First-principles data

crystal  space group  system  theory  remark  result
TaN(001)/a-Al₂O₃/TaN(001) MIM structure with 4.8 added oxygen atoms per nm²  -  Ta atom (bonded to 5 N at 2.06 to 2.32 Å and 1 F at 2.21 Å; bonded to the added F; in the electrode's outer plane) at F on O's site (2.1 Å into the amorphous Al2O3 from the electrode's outer plane) in a stack  r2SCAN  one small model of the interface; the stack has a lower, rebuilt form  ground-state Bader charge of Ta 2.20 e
amorphous multicomponent oxide with In, Ga and Zn cations in a mole ratio of 10:1:1  -  O atom (bonded to 3 In and 1 Ga; to 2 In and 1 Ga without the defect; 3.03 Å from the defect) at an O vacancy (charge +2; the missing O was bonded to 2 In and 1 Ga; nearest metals Ga at 1.3 Å, In at 2.4 Å, In at 2.5 Å, Zn at 2.9 Å and In at 3.3 Å)  HSE06 on r2SCAN geometries  such values missed their lab check; a learned potential made the glass; includes a lasting rearrangement of the glass  ¹⁷O quadrupole coupling constant (C_Q) 3.01 MHz
cubic ordered AlSb₀.₁₂₅As₀.₈₇₅  F4̄3m  Br_Sb center, an ordered alloy  r2SCAN  -  Bader charge of the Br atom in charge state +2 -0.91 e; Bader charge of the Br atom in charge state 0 -0.89 e
low-cristobalite SiO₂ (101) facet terminated by single silanols at 4.9/nm²  -  surface O atom (bonded to Si, and to Si of the adsorbate; 0.3 Å below the adsorbate-free surface's top heavy atom) beside the adsorbed product of the step O-Si(OEt)3* + O3 → O-Si(OEt)2(OCHMe-OOOH)* (earlier: Si(OEt)4 binds at O-H and loses OEt as EtOH), coverage 0.61 per nm²  HSE06 ΔSCF on r2SCAN+rVV10 geometries  its lab check passed, but had no case like this; the product may have lower forms  O 1s BE (vs. E_vac of the adsorbate-free surface, one-point calibration to experiment) 538.20 eV; XPS chemical shift of O 1s from the substrate component 0.25 eV
amorphous In-Zn-O with In:Zn = 1:3  -  O atom (bonded to 4 Zn at 1.91 to 2.03 Å), defect-free, quenched sample 5  HSE06 on r2SCAN geometries  such values missed their lab check; a learned potential made the glass  ¹⁷O quadrupole coupling constant (C_Q) 1.17 MHz
amorphous In-Ga-O with In:Ga = 1:5  -  O atom (bonded to 3 Ga; to 2 Ga without the defect; 3.50 Å from the defect) at an O vacancy holding one H (charge -1; as H on metal; the missing O was bonded to 3 Ga; nearest metals Ga at 1.4 Å, Ga at 1.9 Å, Ga at 2.0 Å, Ga at 3.2 Å and Ga at 3.5 Å)  r2SCAN  such values missed their lab check; a learned potential made the glass; metals trap two of the electrons, and in HSE06 such forms are almost never as stable as charge +1  ¹⁷O quadrupole coupling constant (C_Q) 6.39 MHz; quadrupolar asymmetry parameter η_Q 0.34
V_O–N pair near the amorphous Al₂O₃/β-Ga₂O₃(2̄01) heterointerface  -  1.1 Å into the β-Ga2O3 from interface 1  HSE06  one site in one model  total spin magnetisation in charge state 0 1 μB; length of the shortest bond formed by the N atom, with Ga, charge state 0 1.875 Å; IAO atomic charge of N for the defect in charge state 0 -0.58 e; Hirshfeld spin moment of the N atom carrying the most spin, charge state 0 0.77 μB
Sb adatom on Au(111)  -  -  r2SCAN+rVV10  -  nearest-neighbor Au distance at the lowest-energy site 2.64 Å; height above the topmost atom of the clean surface at the most stable adsorption site 1.93 Å; atoms-in-molecules (AIM) charge at the lowest-energy site 0.53 e; adatom spin moment magnitude (Hirshfeld) at the preferred adsorption site 0.00 μB; hcp versus fcc hollow energy difference, hcp minus fcc 0.161 eV
OH on Se's site in free-standing monolayer WSe2 (2H) under 2% biaxial compression  -  -  r2SCAN+rVV10+SOC  such values missed their lab check  (+/0) defect level above the top of the valence band 0.89 eV; donor ionization energy (+/0) 0.53 eV; ε(+1/0) vs. vacuum -4.13 eV; acceptor ionization energy (0/−) 1.47 eV; (0/−) defect level below the bottom of the conduction band -0.04 eV; ε(0/-1) vs. vacuum -3.56 eV
polar Pca2₁ phase of HfO₂ with 12.5 cat.% Tm and compensating vacancies on 3.12% of O sites  -  stress-free, one quasi-random Hf28Tm4O62 cell, uniform polarization reversal with oxygen crossing the cation planes, through Pbcm  LDA  not checked against measurements  transition-state energy for polarization switching, relative to the initial polar state 178.3 meV per formula unit; total energy change on polarization reversal with the dopant configuration frozen 17.9 meV per formula unit; spontaneous polarisation along c, taken as half the switched charge 70.8 μC/cm²
a free-standing (100) film of 6 cation layers cut from rutile (P42/mnm) TiO2  -  2×2 cell, with 1 × (3 O replaced by 2 N) on each face per 54 Å² cell  one-shot HSE06 on r2SCAN+rVV10 orbitals and geometries  not checked against measurements; one-shot gaps come out too wide in this compound; the k-mesh can miss a band edge  χ (from bulk CBM, face with higher E_vac) 4.27 eV; EA (bulk band edge, lower-vacuum-level surface) 4.22 eV
O_i near the SiO₂/4H-SiC interface, polar (0001) and (000-1) faces  -  3.9 Å into the amorphous SiO2 from interface 2, the C face, (000-1), of 4H-SiC against SiO2, bonded to 2 Si at charge 0, bonded to 2 Si at charge -2  HISS  one site in one model; its rebonding leaves an atom further out short of a bond; the defect moves or rebonds away from this site; the same calculation in HSE06 missed its lab check  thermodynamic transition level ε(0/-1) relative to the 4H-SiC valence band maximum 0.36 eV
MgO (magnesium monoxide)  -  V_Mg–Li_Mg center, charge -1, spin 1, about C2v symmetry, nucleus: O with 4 Mg at 2.10 to 2.20 Å and 1 Li at 2.22 Å, with the most spin, mean of 2 alike  r2SCAN on HSE06 geometries  -  eQV_zz/h at the ¹⁷O nucleus -12.9 MHz; Voronoi spin population of the atom 0.691 electrons
aqueous Ge-Si scission with HF₂⁻ as the etching species (GeH₂F-SiH₃ cluster for SiGe)  -  3 further explicit waters, etchant at 1 mol/L, associative path  DLPNO-CCSD(T)/CBS//B3LYP-D4 plus ωB97M-V/SMD solvation  this method missed its lab check; rough, as its top isn't a saddle; ωB97M-V's barriers for Ge and SiGe are far above those from measured etch rates  Gibbs free energy barrier at 25 °C (largest rise from the reactants or any preceding minimum) 162.9 kJ/mol; base-10 logarithm of the per-bond Eyring rate in s⁻¹ at 25 °C and an etchant concentration of 1 mol L⁻¹ -15.7
NiAl  Pm-3m  randomly placed B atoms on Al sites, 11.8 per 100 lattice sites, or 24% of the Al sites  LDA on PBEsol geometries  the lattice partly rebuilt itself on relaxing; not fully relaxed  density of states at the Fermi level 0.36 states/(eV atom)
CO on the α-Al₂O₃(0001) facet, hydroxylated with 5.1 terminal and 5.1 bridging OH per nm²  -  coverage 0.73 per nm², intact  HSE06-D3//r2SCAN+rVV10  not checked against measurements  adsorption energy, negative when adsorption is favourable -0.31 eV